Relaxed structures from a DFT study of the reaction O-H* + Ti(C5Me5)(OMe)3 → O-Ti(OMe)3* + C5Me5H (first ligand exchange) on hydroxylated anatase TiO2(001), with 4.7 terminal OH per nm²

They can include metastable forms and reference structures, such as a clean host or a free molecule. Learned potentials proposed many of the starting structures, and made any amorphous part.

A slab (C13H36O81Ti37), relaxed in r2SCAN+rVV10 with the first 63 atoms held:
167
Lattice="11.3252 0 0 0 11.3252 0 0 0 32.5" pbc="T T F"
H 8.209 0.358 6
H 1.219 0.565 6.51
H 5.074 3.08 6.616
O 7.602 0.597 6.709
H 11.316 2.146 6.725
O 0.296 0.587 6.818
O 3.492 0.589 6.821
H 3.692 1.567 6.768
H 7.426 2.144 6.76
O 11.254 3.138 6.787
O 4.137 3.077 6.883
O 7.269 3.125 6.881
O 0.017 5.879 7.621
O 3.733 5.895 7.627
O 7.56 5.909 7.598
O 11.28 9.149 7.622
O 3.805 9.166 7.598
O 7.571 9.197 7.658
Ti 11.31 4.165 8.206
Ti 3.755 10.856 8.22
Ti 7.536 10.867 8.233
Ti 3.772 4.221 8.28
Ti 7.527 4.213 8.252
Ti 11.322 10.812 8.269
Ti -0.001 7.499 8.414
Ti 3.772 7.538 8.405
Ti 7.549 7.511 8.417
O 5.666 11.151 8.643
O 1.909 3.917 8.657
O 9.411 4.004 8.693
O 9.453 11.131 8.65
O 5.644 4.198 8.778
O 5.663 7.532 8.775
O 9.434 7.519 8.785
O 1.884 7.566 8.78
O 1.871 10.9 8.752
O 3.765 3.738 10.233
O 7.541 3.722 10.218
O 11.323 3.737 10.187
O 7.551 11.246 10.197
O 11.315 11.25 10.237
O 3.781 11.277 10.204
O 3.774 7.502 10.328
O 7.546 7.479 10.333
O 11.324 7.494 10.337
Ti 1.874 3.714 10.639
Ti 9.431 3.734 10.633
Ti 5.655 11.305 10.639
Ti 9.438 11.298 10.65
Ti 5.659 3.75 10.664
Ti 1.887 7.501 10.727
Ti 5.658 7.518 10.728
Ti 9.437 7.509 10.728
Ti 1.89 11.271 10.658
O 1.876 1.839 11.058
O 5.665 1.846 11.06
O 9.434 1.844 11.06
O 1.883 5.615 11.093
O 5.657 5.631 11.125
O 9.435 5.617 11.103
O 1.894 9.389 11.119
O 5.66 9.404 11.093
O 9.427 9.398 11.096
O 5.643 11.285 12.601
O 9.448 11.296 12.638
O 1.875 3.724 12.674
O 5.668 3.725 12.694
O 9.429 3.727 12.68
O 1.881 7.511 12.672
O 5.663 7.516 12.699
O 9.43 7.508 12.686
O 1.883 11.294 12.656
Ti 1.882 9.413 13.04
Ti 5.658 9.409 13.028
Ti 9.436 9.415 13.028
Ti 5.654 1.829 13.074
Ti 1.88 1.859 13.11
Ti 9.443 1.866 13.099
Ti 1.877 5.61 13.097
Ti 5.668 5.589 13.126
Ti 9.433 5.601 13.128
O 3.769 9.41 13.433
O 7.546 9.421 13.42
O 11.322 9.392 13.432
O 7.552 1.819 13.501
O 3.767 1.855 13.529
O 3.777 5.622 13.534
O 11.32 5.599 13.547
O 11.32 1.837 13.553
O 7.54 5.622 13.582
O 5.669 1.388 14.956
O 1.893 6.027 14.997
O 1.881 9.413 14.997
O 9.433 9.395 14.975
O 5.661 9.452 14.978
O 1.896 1.66 15.085
O 9.408 1.673 15.083
O 5.631 5.776 15.122
O 9.45 5.872 15.074
Ti 3.774 9.416 15.35
Ti 7.546 9.395 15.34
Ti 11.318 9.399 15.353
Ti 0.004 1.426 15.542
Ti 3.795 1.401 15.498
Ti 7.543 1.375 15.456
Ti 0.009 6.085 15.52
Ti 3.768 6.09 15.484
Ti 7.555 6.052 15.563
O 3.807 7.769 16.129
O 7.52 7.766 16.136
O 7.591 11.04 16.137
O 11.287 11.063 16.125
O 11.312 7.783 16.173
O 3.751 11.043 16.161
O 7.14 2.514 16.849
O 4.12 2.491 16.871
H 3.867 3.458 16.949
O 0.234 4.999 16.902
O 3.409 4.954 16.9
H 6.181 2.53 17.044
O 11.291 2.469 16.995
H 0.114 3.999 16.975
H 7.512 4.059 17.029
O 7.612 5.049 17.011
H 2.465 4.935 17.14
H 9.325 10.067 17.839
H 10.791 2.168 17.867
H 2.199 10.852 17.982
H 1.072 9.529 18.359
H 10.179 8.671 18.51
H 7.732 0.694 18.601
H 9.406 3.793 18.57
H 8.426 8.738 18.566
C 9.334 9.343 18.659
C 1.629 10.375 18.782
O 10.003 1.878 19.033
H 6.709 10.761 19.272
C 9.301 3.062 19.376
O 0.773 11.312 19.359
C 7.379 0.259 19.537
H 8.236 2.856 19.508
H 2.331 9.987 19.527
C 9.384 10.033 19.981
H 6.787 1.009 20.06
H 0.182 8.254 20.176
Ti 10.727 0.64 20.302
H 9.704 3.499 20.296
C 8.503 11.079 20.375
C 11.304 8.702 21.147
C 10.261 9.765 21.066
O 0.125 1.809 21.475
H 0.923 9.083 21.545
C 8.857 0.158 21.689
H 10.975 7.9 21.815
H 7.726 1.977 21.864
C 9.941 10.663 22.118
C 8.191 1.222 22.498
C 0.3 2.561 22.631
H 1.296 3.017 22.63
H 10.882 3.366 22.691
H 7.405 0.801 23.134
H 8.898 1.734 23.152
H 0.354 10.752 23.396
H 0.207 1.944 23.532
C 10.592 10.66 23.462
H 10.381 9.723 23.985
H 10.222 0.146 24.088

A slab (C13H36O81Ti37), relaxed in r2SCAN+rVV10 with the first 63 atoms held:
167
Lattice="11.3252 0 0 0 11.3252 0 0 0 32.5" pbc="T T F"
H 8.209 0.358 6
H 1.219 0.565 6.51
H 5.074 3.08 6.616
O 7.602 0.597 6.709
H 11.316 2.146 6.725
O 0.296 0.587 6.818
O 3.492 0.589 6.821
H 3.692 1.567 6.768
H 7.426 2.144 6.76
O 11.254 3.138 6.787
O 4.137 3.077 6.883
O 7.269 3.125 6.881
O 0.017 5.879 7.621
O 3.733 5.895 7.627
O 7.56 5.909 7.598
O 11.28 9.149 7.622
O 3.805 9.166 7.598
O 7.571 9.197 7.658
Ti 11.31 4.165 8.206
Ti 3.755 10.856 8.22
Ti 7.536 10.867 8.233
Ti 3.772 4.221 8.28
Ti 7.527 4.213 8.252
Ti 11.322 10.812 8.269
Ti -0.001 7.499 8.414
Ti 3.772 7.538 8.405
Ti 7.549 7.511 8.417
O 5.666 11.151 8.643
O 1.909 3.917 8.657
O 9.411 4.004 8.693
O 9.453 11.131 8.65
O 5.644 4.198 8.778
O 5.663 7.532 8.775
O 9.434 7.519 8.785
O 1.884 7.566 8.78
O 1.871 10.9 8.752
O 3.765 3.738 10.233
O 7.541 3.722 10.218
O 11.323 3.737 10.187
O 7.551 11.246 10.197
O 11.315 11.25 10.237
O 3.781 11.277 10.204
O 3.774 7.502 10.328
O 7.546 7.479 10.333
O 11.324 7.494 10.337
Ti 1.874 3.714 10.639
Ti 9.431 3.734 10.633
Ti 5.655 11.305 10.639
Ti 9.438 11.298 10.65
Ti 5.659 3.75 10.664
Ti 1.887 7.501 10.727
Ti 5.658 7.518 10.728
Ti 9.437 7.509 10.728
Ti 1.89 11.271 10.658
O 1.876 1.839 11.058
O 5.665 1.846 11.06
O 9.434 1.844 11.06
O 1.883 5.615 11.093
O 5.657 5.631 11.125
O 9.435 5.617 11.103
O 1.894 9.389 11.119
O 5.66 9.404 11.093
O 9.427 9.398 11.096
O 5.657 11.282 12.592
O 9.463 11.302 12.643
O 1.864 3.718 12.672
O 5.66 3.718 12.697
O 9.443 3.722 12.681
O 1.882 7.504 12.682
O 5.665 7.518 12.697
O 9.41 7.518 12.672
O 1.871 11.292 12.655
Ti 1.877 9.409 13.04
Ti 5.664 9.406 13.029
Ti 9.436 9.422 13.031
Ti 5.666 1.822 13.067
Ti 1.882 1.857 13.106
Ti 9.465 1.876 13.111
Ti 1.858 5.604 13.111
Ti 5.657 5.588 13.124
Ti 9.416 5.616 13.115
O 3.771 9.405 13.425
O 7.549 9.425 13.429
O 11.32 9.353 13.436
O 3.77 1.838 13.51
O 7.58 1.817 13.512
O 3.761 5.614 13.542
O 11.305 5.587 13.529
O 0.004 1.808 13.598
O 7.522 5.589 13.566
O 5.677 1.336 14.919
O 1.877 5.963 15.041
O 9.407 6.05 15.005
O 1.881 9.457 14.988
O 5.66 9.476 14.978
O 9.438 9.45 14.984
O 1.913 1.698 15.09
O 9.442 1.772 15.144
O 5.625 5.854 15.1
Ti 3.773 9.431 15.339
Ti 7.548 9.444 15.356
Ti 11.321 9.414 15.362
Ti 3.804 1.403 15.468
Ti 7.548 1.419 15.455
Ti 3.751 6.107 15.484
Ti 7.538 6.122 15.541
Ti 11.282 6.12 15.502
Ti 0.034 1.464 15.591
O 3.768 7.785 16.126
O 3.754 11.058 16.144
O 11.321 11.114 16.133
O 0.011 7.841 16.206
O 7.507 7.83 16.159
O 7.599 11.089 16.158
O 7.021 2.621 16.74
O 4.24 2.534 16.787
O 11.223 4.962 16.765
H 6.042 2.625 16.873
H 11.243 3.439 16.949
H 4.033 3.518 16.854
O 3.613 4.974 16.937
H 7.456 4.115 16.963
O 7.638 5.098 16.967
O 0.169 2.48 17.158
H 2.772 4.824 17.409
H 0.721 4.718 17.838
H 9.554 0.453 17.922
H 8.98 2.127 17.901
H 3.829 0.042 18.541
O 1.992 0.945 18.458
C 9.199 1.277 18.541
O 1.365 4.391 18.608
H 9.675 4.412 18.735
H 2.446 10.285 18.746
H 11.23 10.426 18.911
H 8.249 0.962 18.988
H 2.096 6.292 18.998
C 2.836 11.28 18.987
Ti 1.095 2.338 19.199
H 4.194 2.26 19.212
H 3.942 3.991 19.431
C 1.549 5.495 19.508
C 10.17 1.646 19.596
C 9.514 4.135 19.781
H 0.579 5.873 19.833
C 3.84 3.013 19.921
H 8.441 3.945 19.882
C 11.107 10.607 19.981
H 2.926 0.053 20.075
C 10.297 2.932 20.194
C 11.026 0.742 20.276
O 2.516 2.772 20.328
H 10.187 10.105 20.294
H 9.751 5.002 20.397
H 2.116 5.141 20.365
H 0.613 10.132 20.5
H 4.49 3.009 20.803
C 0.353 1.463 21.307
C 11.226 2.816 21.257
H 11.266 4.843 21.979
H 1.583 11.228 22.125
C 0.326 3.856 22.234
C 1.297 0.935 22.328
H 1.415 3.912 22.291
H 2.204 1.542 22.366
H 11.285 3.608 23.235
H 0.837 0.959 23.321

A slab (C13H36O81Ti37), relaxed in r2SCAN+rVV10 with the first 63 atoms held:
167
Lattice="11.3252 0 0 0 11.3252 0 0 0 32.5" pbc="T T F"
H 8.209 0.358 6
H 1.219 0.565 6.51
H 5.074 3.08 6.616
O 7.602 0.597 6.709
H 11.316 2.146 6.725
O 0.296 0.587 6.818
O 3.492 0.589 6.821
H 3.692 1.567 6.768
H 7.426 2.144 6.76
O 11.254 3.138 6.787
O 4.137 3.077 6.883
O 7.269 3.125 6.881
O 0.017 5.879 7.621
O 3.733 5.895 7.627
O 7.56 5.909 7.598
O 11.28 9.149 7.622
O 3.805 9.166 7.598
O 7.571 9.197 7.658
Ti 11.31 4.165 8.206
Ti 3.755 10.856 8.22
Ti 7.536 10.867 8.233
Ti 3.772 4.221 8.28
Ti 7.527 4.213 8.252
Ti 11.322 10.812 8.269
Ti -0.001 7.499 8.414
Ti 3.772 7.538 8.405
Ti 7.549 7.511 8.417
O 5.666 11.151 8.643
O 1.909 3.917 8.657
O 9.411 4.004 8.693
O 9.453 11.131 8.65
O 5.644 4.198 8.778
O 5.663 7.532 8.775
O 9.434 7.519 8.785
O 1.884 7.566 8.78
O 1.871 10.9 8.752
O 3.765 3.738 10.233
O 7.541 3.722 10.218
O 11.323 3.737 10.187
O 7.551 11.246 10.197
O 11.315 11.25 10.237
O 3.781 11.277 10.204
O 3.774 7.502 10.328
O 7.546 7.479 10.333
O 11.324 7.494 10.337
Ti 1.874 3.714 10.639
Ti 9.431 3.734 10.633
Ti 5.655 11.305 10.639
Ti 9.438 11.298 10.65
Ti 5.659 3.75 10.664
Ti 1.887 7.501 10.727
Ti 5.658 7.518 10.728
Ti 9.437 7.509 10.728
Ti 1.89 11.271 10.658
O 1.876 1.839 11.058
O 5.665 1.846 11.06
O 9.434 1.844 11.06
O 1.883 5.615 11.093
O 5.657 5.631 11.125
O 9.435 5.617 11.103
O 1.894 9.389 11.119
O 5.66 9.404 11.093
O 9.427 9.398 11.096
O 5.65 11.282 12.595
O 9.446 11.297 12.638
O 1.879 3.725 12.671
O 5.669 3.724 12.695
O 9.42 3.726 12.679
O 1.886 7.511 12.672
O 5.66 7.518 12.7
O 9.426 7.509 12.689
O 1.878 11.294 12.657
Ti 1.885 9.413 13.04
Ti 5.659 9.408 13.032
Ti 9.43 9.415 13.03
Ti 5.657 1.823 13.07
Ti 1.879 1.861 13.106
Ti 9.44 1.865 13.101
Ti 1.879 5.611 13.096
Ti 5.667 5.587 13.127
Ti 9.428 5.599 13.128
O 3.771 9.423 13.44
O 7.544 9.423 13.43
O 11.321 9.387 13.428
O 7.55 1.821 13.507
O 11.317 1.846 13.55
O 3.771 1.851 13.52
O 3.777 5.623 13.534
O 11.319 5.593 13.541
O 7.536 5.626 13.581
O 5.666 1.337 14.943
O 1.891 6.026 14.993
O 1.881 9.4 14.995
O 9.434 9.422 14.977
O 5.66 9.462 14.987
O 1.902 1.673 15.074
O 9.406 1.676 15.087
O 5.629 5.784 15.125
O 9.446 5.854 15.073
Ti 11.318 9.396 15.342
Ti 3.772 9.425 15.361
Ti 7.546 9.406 15.355
Ti 0.005 1.436 15.536
Ti 3.793 1.396 15.481
Ti 7.534 1.37 15.461
Ti 0.005 6.068 15.511
Ti 3.766 6.096 15.484
Ti 7.554 6.058 15.567
O 3.805 7.773 16.132
O 7.536 7.774 16.14
O 11.293 7.771 16.138
O 11.322 11.076 16.106
O 3.722 11.047 16.181
O 7.599 11.042 16.17
O 4.154 2.53 16.813
O 7.092 2.535 16.813
H 3.867 3.491 16.903
O 0.24 4.995 16.903
O 3.397 4.961 16.902
O 11.32 2.454 17.013
H 6.124 2.571 16.973
H 0.106 4.004 17.013
H 7.498 4.068 17.027
O 7.608 5.057 17.013
H 2.45 4.939 17.132
H 11.067 2.014 17.921
H 1.468 9.937 17.976
H 9.922 10.342 17.957
H 9.906 8.611 18.307
H 1.154 8.246 18.36
H 8.956 2.584 18.688
C 9.731 9.601 18.739
H 3.497 0.146 18.822
H 8.578 0.857 18.814
C 1.511 9.191 18.778
H 2.56 9.06 19.043
H 8.674 9.662 19
O 10.563 1.382 19.134
C 9.178 1.668 19.24
H 3.722 1.853 19.226
C 3.33 0.904 19.595
O 1.964 1.039 19.87
C 10.603 9.807 19.934
C 0.688 9.595 19.959
H 8.895 1.81 20.288
Ti 0.339 0.551 20.437
H 3.877 0.62 20.5
H 8.123 10.633 20.883
H 3.258 9.605 20.978
H 1.057 3.26 21.169
C 10.195 10.177 21.243
H 10.639 3.543 21.325
C 1.142 9.817 21.289
C 8.812 10.485 21.713
C 0.173 3.034 21.776
C 2.541 9.676 21.794
O 11.258 1.644 21.866
C 0.019 10.175 22.08
H 8.797 0.061 22.329
H 8.421 9.667 22.326
H 2.642 8.772 22.401
H 2.835 10.52 22.422
H 0.329 3.438 22.781
C 0.01 10.475 23.538
H 10.826 0.095 23.737
H 1.021 10.55 23.937
H 10.815 9.688 24.092

A slab (C13H36O81Ti37), relaxed in r2SCAN+rVV10 with the first 63 atoms held:
167
Lattice="11.3252 0 0 0 11.3252 0 0 0 32.5" pbc="T T F"
H 8.209 0.358 6
H 1.219 0.565 6.51
H 5.074 3.08 6.616
O 7.602 0.597 6.709
H 11.316 2.146 6.725
O 0.296 0.587 6.818
O 3.492 0.589 6.821
H 3.692 1.567 6.768
H 7.426 2.144 6.76
O 11.254 3.138 6.788
O 4.137 3.077 6.883
O 7.269 3.125 6.881
O 0.017 5.879 7.621
O 3.733 5.895 7.627
O 7.56 5.909 7.598
O 11.28 9.149 7.622
O 3.805 9.166 7.598
O 7.571 9.197 7.658
Ti 11.31 4.165 8.206
Ti 3.755 10.856 8.22
Ti 7.536 10.867 8.233
Ti 3.772 4.221 8.28
Ti 7.527 4.213 8.252
Ti 11.322 10.812 8.269
Ti -0.001 7.499 8.414
Ti 3.772 7.538 8.405
Ti 7.549 7.511 8.417
O 9.453 11.131 8.65
O 5.666 11.151 8.643
O 1.91 3.917 8.657
O 9.411 4.004 8.693
O 5.644 4.198 8.778
O 5.663 7.532 8.775
O 9.434 7.519 8.785
O 1.884 7.566 8.78
O 1.871 10.9 8.752
O 3.765 3.738 10.233
O 7.541 3.722 10.218
O 11.323 3.737 10.187
O 7.551 11.246 10.197
O 11.315 11.25 10.237
O 3.781 11.277 10.204
O 3.774 7.502 10.328
O 7.546 7.479 10.333
O 11.324 7.494 10.337
Ti 1.874 3.714 10.639
Ti 9.431 3.734 10.633
Ti 5.655 11.305 10.639
Ti 9.438 11.298 10.65
Ti 5.659 3.75 10.664
Ti 1.887 7.501 10.727
Ti 5.658 7.518 10.728
Ti 9.437 7.51 10.728
Ti 1.89 11.271 10.658
O 1.876 1.839 11.058
O 5.665 1.846 11.06
O 9.434 1.844 11.06
O 1.883 5.615 11.093
O 5.657 5.632 11.125
O 9.435 5.617 11.103
O 1.894 9.389 11.119
O 5.66 9.404 11.093
O 9.427 9.398 11.096
O 1.883 11.287 12.649
O 5.669 11.295 12.628
O 9.432 11.288 12.631
O 1.885 3.722 12.675
O 5.661 3.73 12.691
O 9.422 3.726 12.681
O 1.881 7.51 12.671
O 5.647 7.519 12.692
O 9.437 7.505 12.688
Ti 1.886 9.41 13.036
Ti 5.655 9.419 13.026
Ti 9.434 9.41 13.025
Ti 5.668 1.849 13.106
Ti 1.894 1.851 13.107
Ti 9.433 1.853 13.099
Ti 1.875 5.605 13.093
Ti 5.65 5.599 13.118
Ti 9.428 5.591 13.125
O 3.77 9.42 13.431
O 7.546 9.384 13.417
O 11.322 9.389 13.428
O 3.783 1.83 13.544
O 7.553 1.837 13.531
O 11.323 1.837 13.528
O 3.764 5.618 13.528
O 11.315 5.592 13.549
O 7.533 5.625 13.573
O 1.885 1.608 15.049
O 9.437 1.586 15.045
O 1.885 6.029 14.996
O 1.882 9.404 14.994
O 5.662 9.44 14.977
O 9.433 9.42 14.979
O 5.683 1.608 15.057
O 5.614 5.831 15.095
O 9.44 5.841 15.083
Ti 7.544 9.376 15.33
Ti 11.32 9.384 15.342
Ti 3.772 9.425 15.353
Ti 0.001 1.389 15.499
Ti 3.785 1.414 15.535
Ti 7.552 1.394 15.525
Ti 7.536 6.042 15.54
Ti 0.001 6.07 15.513
Ti 3.758 6.108 15.485
O 3.795 7.783 16.14
O 7.535 7.76 16.139
O 0.005 11.048 16.128
O 7.564 11.039 16.119
O 11.296 7.77 16.16
O 3.768 11.043 16.172
O 0.239 4.987 16.903
O 3.418 4.99 16.914
O 7.49 4.985 16.94
O 3.799 2.439 16.966
O 7.602 2.411 17.026
O 11.313 2.437 16.985
H 3.752 3.433 17.018
H 0.12 3.995 16.991
H 7.459 3.988 17.004
H 2.471 4.98 17.144
H 9.285 10.355 17.754
H 0.026 1.96 17.863
H 8.099 2.224 17.869
H 9.337 4.065 18.201
H 2.109 1.018 18.373
H 7.134 11.214 18.386
H 8.803 8.818 18.473
H 10.495 9.293 18.473
H 1.349 10.748 18.525
C 9.479 9.672 18.583
C 1.478 0.394 19.012
O 0.229 1.025 19.199
C 9.454 3.702 19.221
O 9.009 2.343 19.303
C 6.967 0.113 19.438
H 6.669 1.161 19.515
H 10.507 3.807 19.5
H 6.119 10.832 19.773
H 8.848 4.323 19.887
C 9.282 10.342 19.901
H 1.988 0.254 19.97
H 0.467 9.165 20.168
Ti 10.104 1.214 20.337
C 8.168 11.143 20.266
C 10.159 10.28 21.02
C 0.096 9.49 21.138
C 8.354 0.25 21.61
O 10.718 2.332 21.611
H 0.892 10.055 21.628
H 11.252 8.592 21.741
H 7.124 2.005 21.771
C 9.576 11.03 22.081
C 7.396 1.121 22.353
H 6.468 0.582 22.565
H 10.895 4.092 22.624
C 10.694 3.032 22.814
H 7.805 1.456 23.306
H 9.72 2.951 23.308
H 11.224 0.064 23.417
C 10.159 11.147 23.448
H 0.137 2.656 23.498
H 9.662 0.588 24.041
H 10.06 10.199 23.985

A slab (C3H20O81Ti37), relaxed in r2SCAN+rVV10 with the first 63 atoms held:
141
Lattice="11.3252 0 0 0 11.3252 0 0 0 32.5" pbc="T T F"
H 8.209 0.358 6
H 1.219 0.565 6.51
H 5.074 3.08 6.616
O 7.602 0.597 6.709
H 11.316 2.146 6.725
O 0.296 0.587 6.818
O 3.492 0.589 6.821
H 3.692 1.567 6.768
H 7.426 2.144 6.76
O 11.254 3.138 6.787
O 4.137 3.077 6.883
O 7.269 3.125 6.881
O 0.017 5.879 7.621
O 3.733 5.895 7.627
O 7.56 5.909 7.598
O 11.28 9.149 7.622
O 3.805 9.166 7.598
O 7.571 9.197 7.658
Ti 11.31 4.165 8.206
Ti 3.755 10.856 8.22
Ti 7.536 10.867 8.233
Ti 3.772 4.221 8.28
Ti 7.527 4.213 8.252
Ti 11.322 10.812 8.269
Ti -0.001 7.499 8.414
Ti 3.772 7.538 8.405
Ti 7.549 7.511 8.417
O 5.666 11.151 8.643
O 1.909 3.917 8.657
O 9.411 4.004 8.693
O 9.453 11.131 8.65
O 5.644 4.198 8.778
O 5.663 7.532 8.775
O 9.434 7.519 8.785
O 1.884 7.566 8.78
O 1.871 10.9 8.752
O 3.765 3.738 10.233
O 7.541 3.722 10.218
O 11.323 3.737 10.187
O 7.551 11.246 10.197
O 11.315 11.25 10.237
O 3.781 11.277 10.204
O 3.774 7.502 10.328
O 7.546 7.479 10.333
O 11.324 7.494 10.337
Ti 1.874 3.714 10.639
Ti 9.431 3.734 10.633
Ti 5.655 11.305 10.639
Ti 9.438 11.298 10.65
Ti 5.659 3.75 10.664
Ti 1.887 7.501 10.727
Ti 5.658 7.518 10.728
Ti 9.437 7.509 10.728
Ti 1.89 11.271 10.658
O 1.876 1.839 11.058
O 5.665 1.846 11.06
O 9.434 1.844 11.06
O 1.883 5.615 11.093
O 5.657 5.631 11.125
O 9.435 5.617 11.103
O 1.894 9.389 11.119
O 5.66 9.404 11.093
O 9.427 9.398 11.096
O 5.652 11.285 12.602
O 9.432 11.297 12.64
O 1.871 3.721 12.672
O 5.662 3.72 12.693
O 9.436 3.723 12.68
O 1.884 7.512 12.673
O 5.655 7.516 12.699
O 9.437 7.509 12.683
O 1.882 11.295 12.655
Ti 1.881 9.413 13.041
Ti 5.657 9.409 13.031
Ti 9.432 9.415 13.03
Ti 5.652 1.828 13.074
Ti 1.877 1.859 13.106
Ti 9.429 1.867 13.103
Ti 1.881 5.61 13.097
Ti 5.67 5.588 13.123
Ti 9.437 5.603 13.124
O 3.769 9.417 13.435
O 7.544 9.394 13.422
O 11.321 9.398 13.43
O 3.762 1.843 13.528
O 7.548 1.814 13.516
O 0.003 5.596 13.544
O 3.777 5.612 13.533
O 11.31 1.815 13.553
O 7.544 5.601 13.558
O 5.665 1.401 14.961
O 1.899 6.039 14.997
O 1.88 9.43 14.994
O 9.432 9.411 14.974
O 5.66 9.479 14.98
O 1.888 1.697 15.089
O 9.397 1.71 15.11
O 5.634 5.806 15.114
O 9.456 5.919 15.056
Ti 7.544 9.389 15.345
Ti 3.771 9.441 15.355
Ti 11.317 9.422 15.352
Ti 0.003 1.445 15.529
Ti 3.786 1.419 15.501
Ti 7.528 1.38 15.48
Ti 7.56 6.048 15.547
Ti 0.015 6.117 15.511
Ti 3.773 6.111 15.481
O 3.808 7.789 16.121
O 7.52 7.776 16.148
O 7.606 11.049 16.133
O 11.287 11.085 16.129
O 11.311 7.81 16.17
O 3.733 11.068 16.166
O 7.039 2.446 16.935
O 4.135 2.53 16.854
H 3.883 3.496 16.948
O 3.438 4.994 16.921
O 7.67 4.976 16.901
O 0.223 5.05 16.909
H 6.063 2.545 17.019
O 11.292 2.527 16.971
H 0.161 4.044 16.951
H 2.504 4.996 17.191
H 10.501 2.47 17.626
H 9.609 0.38 18.224
H 9.01 6.878 18.259
Ti 7.994 3.793 18.353
O 9.266 2.401 18.463
H 7.986 0.798 18.805
C 9.045 1.058 18.872
H 10.483 6.349 19.105
O 8.891 5.068 19.223
C 9.392 6.373 19.154
O 6.561 3.542 19.395
H 9.386 0.929 19.903
H 5.059 4.796 20.018
H 9.082 6.936 20.039
C 5.923 4.262 20.423
H 6.612 4.982 20.876
H 5.579 3.563 21.189

A slab (C3H20O81Ti37), relaxed in r2SCAN+rVV10 with the first 63 atoms held:
141
Lattice="11.3252 0 0 0 11.3252 0 0 0 32.5" pbc="T T F"
H 8.209 0.358 6
H 1.219 0.565 6.51
H 5.074 3.08 6.616
O 7.602 0.597 6.709
H 11.316 2.146 6.725
O 0.296 0.587 6.818
O 3.492 0.589 6.821
H 3.692 1.567 6.768
H 7.426 2.144 6.76
O 11.254 3.138 6.787
O 4.137 3.077 6.883
O 7.269 3.125 6.881
O 0.017 5.879 7.621
O 3.733 5.895 7.627
O 7.56 5.909 7.598
O 11.28 9.149 7.622
O 3.805 9.166 7.598
O 7.571 9.197 7.658
Ti 11.31 4.165 8.206
Ti 3.755 10.856 8.22
Ti 7.536 10.867 8.233
Ti 3.772 4.221 8.28
Ti 7.527 4.213 8.252
Ti 11.322 10.812 8.269
Ti -0.001 7.499 8.414
Ti 3.772 7.538 8.405
Ti 7.549 7.511 8.417
O 5.666 11.151 8.643
O 1.909 3.917 8.657
O 9.411 4.004 8.693
O 9.453 11.131 8.65
O 5.644 4.198 8.778
O 5.663 7.532 8.775
O 9.434 7.519 8.785
O 1.884 7.566 8.78
O 1.871 10.9 8.752
O 3.765 3.738 10.233
O 7.541 3.722 10.218
O 11.323 3.737 10.187
O 7.551 11.246 10.197
O 11.315 11.25 10.237
O 3.781 11.277 10.204
O 3.774 7.502 10.328
O 7.546 7.479 10.333
O 11.324 7.494 10.337
Ti 1.874 3.714 10.639
Ti 9.431 3.734 10.633
Ti 5.655 11.305 10.639
Ti 9.438 11.298 10.65
Ti 5.659 3.75 10.664
Ti 1.887 7.501 10.727
Ti 5.658 7.518 10.728
Ti 9.437 7.509 10.728
Ti 1.89 11.271 10.658
O 1.876 1.839 11.058
O 5.665 1.846 11.06
O 9.434 1.844 11.06
O 1.883 5.615 11.093
O 5.657 5.631 11.125
O 9.435 5.617 11.103
O 1.894 9.389 11.119
O 5.66 9.404 11.093
O 9.427 9.398 11.096
O 1.893 11.289 12.643
O 5.652 11.286 12.606
O 9.432 11.3 12.639
O 1.878 3.723 12.671
O 5.655 3.729 12.693
O 9.434 3.733 12.682
O 1.884 7.498 12.698
O 5.654 7.514 12.698
O 9.425 7.521 12.665
Ti 1.884 9.404 13.041
Ti 5.655 9.411 13.032
Ti 9.431 9.422 13.028
Ti 1.886 1.838 13.108
Ti 5.655 1.831 13.081
Ti 9.445 1.87 13.102
Ti 1.877 5.582 13.112
Ti 5.654 5.591 13.126
Ti 9.426 5.616 13.094
O 3.771 9.423 13.434
O 7.542 9.419 13.429
O 11.319 9.43 13.424
O 7.553 1.831 13.513
O 11.319 1.844 13.537
O 3.778 1.854 13.527
O 11.321 5.633 13.529
O 3.76 5.63 13.568
O 7.536 5.613 13.554
O 5.674 1.406 14.975
O 1.905 1.554 15.04
O 9.442 6.045 14.988
O 1.882 9.423 14.985
O 5.656 9.412 14.985
O 9.432 9.366 14.977
O 9.412 1.678 15.089
O 1.845 5.765 15.119
O 5.659 5.781 15.12
Ti 7.545 9.384 15.35
Ti 11.317 9.424 15.346
Ti 3.769 9.395 15.357
Ti 0.009 1.427 15.533
Ti 3.792 1.362 15.5
Ti 7.548 1.371 15.466
Ti 3.776 6.04 15.535
Ti 7.561 6.067 15.522
Ti 11.309 6.099 15.491
O 3.743 7.732 16.12
O 0.045 7.766 16.118
O 7.589 11.032 16.132
O 7.511 7.756 16.154
O 3.761 11.007 16.183
O 11.29 11.042 16.153
O 4.018 2.448 16.882
O 0.123 2.497 16.894
O 7.192 2.514 16.878
H 3.928 3.454 16.929
O 7.889 4.988 16.906
H 7.652 4.018 16.969
O 3.703 4.957 16.976
O 10.853 5.036 16.958
H 6.251 2.518 17.131
H 9.879 4.978 17.074
H 2.878 4.987 17.588
H 1.451 0.57 18.304
Ti 0.374 3.632 18.379
O 1.735 4.943 18.557
H 2.883 1.213 19.138
C 1.8 1.085 19.206
O 1.173 2.335 19.319
O 10.244 3.918 19.387
H 2.985 6.084 19.721
H 8.663 2.68 19.822
C 2.341 5.206 19.817
H 1.561 0.474 20.08
H 2.938 4.351 20.146
C 9.501 3.176 20.321
H 1.578 5.415 20.571
H 10.131 2.419 20.8
H 9.107 3.851 21.085
